Calculated properties

Task: estimate the r2SCAN ΔSCF on r2SCAN+rVV10 geometries result for a Si atom (bonded to 2 H and 2 N, and to N of the surface) of intact adsorbed SiH2(NEt2)2 on clean β-Si3N4(0001) surface (coverage 0.67 × 10¹⁴ cm⁻²) (remark: its lab check passed, but had no case like this; the surface is metastable, as it has a lower form; partly dissociated, with a bond stretched by over 18%; at best metastable, as a reacted form is lower).
Answer: Si 2p3/2 core ionization energy (relative to the vacuum level of the surface with no adsorbate, calibrated using one experimental peak) 106.76 eV, Si 2p3/2 binding energy shift relative to the substrate peak -0.05 eV, Si 2p3/2 BE shift from the substrate line (initial-state part only) -0.12 eV and Si 2p3/2 final-state shift vs. the substrate line 0.07 eV

Task: estimate the HSE06 ΔSCF on r2SCAN+rVV10 geometries result for a Si atom (bonded to 4 F, and to O of the surface) of intact adsorbed SiF4 on amino-functionalized (001) facet of monoclinic-phase HfO2, carrying 3.8 NH2 bridges and 3.8 OH bridges per nm² (coverage 0.95 × 10¹⁴ cm⁻²) (remark: its lab check passed, but had no case like this; the surface is metastable, as it has a lower form).
Answer: Si 2p3/2 core ionization energy (relative to the vacuum level of the surface with no adsorbate, calibrated using one experimental peak) 108.20 eV

Q: What does PBEsol ΔSCF on r2SCAN+rVV10 geometries give for a surface Si atom (bonded to 3 Ge, and to Zr of the adsorbate; 0.2 Å above the adsorbate-free surface's top heavy atom) beside the adsorbed product of the step Si-H* + ZrCp(NMe2)3 → Si-Zr(C5H5)(NMe2)2* + HNMe2 on Si0.5Ge0.5(100)-(2×1), with one H on each dimer atom (coverage 0.82 per nm²) (remark: its lab check passed, but had no case like this; one random arrangement of the alloy; the product may have lower forms)?
A: The Si 2p3/2 core ionization energy (relative to the vacuum level of the surface with no adsorbate, calibrated using one experimental peak) is 103.77 eV and the Si 2p3/2 binding energy shift relative to the substrate peak is -0.31 eV.

Q: What does PBEsol ΔSCF on r2SCAN+rVV10 geometries give for a Si atom (in C3H9Si; bonded to 3 C, and to F of the surface) of reacted SiMe3Cl (split into C3H9Si (on F) and Cl (on Al)) on AlN(0001), with three F for every four top Al atoms (coverage 1.00 per nm²) (remark: its lab check passed, but had no case like this; the slab has an unscreened polarization field; the slab's own field lowers the top's lines by roughly 0.55 eV against the substrate's; other products may be lower)?
A: The Si 2p3/2 core ionization energy (relative to the vacuum level of the surface with no adsorbate, calibrated using one experimental peak) is 107.12 eV.

Q: What does PBEsol ΔSCF on r2SCAN+rVV10 geometries give for a Si atom (in ClH2Si; bonded to 2 H and Cl, and to O of the surface) of reacted SiH2Cl2 (split into ClH2Si (on O) and Cl (on Al)) on hydroxylated α-Al2O3(1-102) surface with 4.1 terminal and 4.1 bridging OH groups per nm² (coverage 0.82 × 10¹⁴ cm⁻²) (remark: its lab check passed, but had no case like this; other products may be lower)?
A: The Si 2p3/2 core ionization energy (relative to the vacuum level of the surface with no adsorbate, calibrated using one experimental peak) is 107.99 eV.

Q: What does r2SCAN ΔSCF on r2SCAN+rVV10 geometries give for a Si atom (in SiH3; bonded to 3 H, and to Ge of the surface) of the adsorbed product of the step SiH3(NiPr2) → SiH3* + NiPr2* on clean Ge(100)-p(2×2) with buckled dimers (coverage 0.78 × 10¹⁴ cm⁻²) (remark: its lab check passed, but had no case like this; the product may have lower forms)?
A: The Si 2p3/2 core ionization energy (relative to the vacuum level of the surface with no adsorbate, calibrated using one experimental peak) is 104.73 eV.

Task: estimate the PBEsol ΔSCF on r2SCAN+rVV10 geometries result for a Si atom (bonded to O and 3 C) of intact adsorbed SiMe3(OMe) on bare (-111) surface of monoclinic ZrO2 (coverage 0.75 × 10¹⁴ cm⁻²) (remark: its lab check passed, but had no case like this; at best metastable, as a reacted form is lower).
Answer: Si 2p3/2 core ionization energy (relative to the vacuum level of the surface with no adsorbate, calibrated using one experimental peak) 106.60 eV

Q: What does HSE06 ΔSCF on r2SCAN+rVV10 geometries give for a Si atom (in Cl2HSi; bonded to H and 2 Cl, and to O of the surface) of reacted SiHCl3 (split into Cl2HSi (on O) and Cl (on Zn)) on fluorinated w-ZnO(10-10), 11.9 F nm⁻² (coverage 0.75 × 10¹⁴ cm⁻²) (remark: its lab check passed, but had no case like this; the surface is metastable, as it has a lower form; other products may be lower)?
A: The Si 2p3/2 core ionization energy (relative to the vacuum level of the surface with no adsorbate, calibrated using one experimental peak) is 109.70 eV.

Task: estimate the HSE06 ΔSCF on r2SCAN+rVV10 geometries result for a Si atom (in Cl3Si; bonded to 3 Cl, and to O of the surface) of reacted SiCl4 (split into Cl3Si (on La and O) and Cl (on La)) on unfunctionalized (0001) face of hexagonal La2O3 (coverage 0.83 × 10¹⁴ cm⁻²) (remark: its lab check passed, but had no case like this; other products may be lower; a little less sure, as it converged slowly).
Answer: Si 2p3/2 core ionization energy (relative to the vacuum level of the surface with no adsorbate, calibrated using one experimental peak) 108.32 eV

Q: What does r2SCAN ΔSCF on r2SCAN+rVV10 geometries give for a Si atom (in C5H16NSi, which has no bond to the surface; bonded to 3 C and N) of reacted SiMe3(NMe2) (turned into C5H16NSi (with H from the slab, with no bond to the surface)) on GaAs(100)-(2×2), ending in As dimers with one H each (coverage 0.78 × 10¹⁴ cm⁻²) (remark: its lab check passed, but had no case like this; other products may be lower)?
A: The Si 2p3/2 core ionization energy (relative to the vacuum level of the surface with no adsorbate, calibrated using one experimental peak) is 107.09 eV.

Task: estimate the r2SCAN ΔSCF on r2SCAN+rVV10 geometries result for a Si atom (in H8NSi3; bonded to 3 H and N; Si-N 1.78 Å) of reacted trisilylamine (split into H8NSi3 (on Ga and O) and H (on Ga)) on clean β-Ga2O3(010) surface (coverage 0.73 × 10¹⁴ cm⁻²) (remark: its lab check passed, but had no case like this; the surface is metastable, as it has a lower form; other products may be lower).
Answer: Si 2p3/2 core ionization energy (relative to the vacuum level of the surface with no adsorbate, calibrated using one experimental peak) 107.93 eV

Task: estimate the r2SCAN ΔSCF on r2SCAN+rVV10 geometries result for a Si atom (bonded to 2 H and 2 I, and to 4 W of the surface) of intact adsorbed SiH2I2 on clean (110) surface of tungsten (coverage 0.88 × 10¹⁴ cm⁻²) (remark: its lab check passed, but had no case like this; at best metastable, as a reacted form is lower).
Answer: Si 2p3/2 core-level binding energy relative to EF (calibrated against one experimental peak) 100.32 eV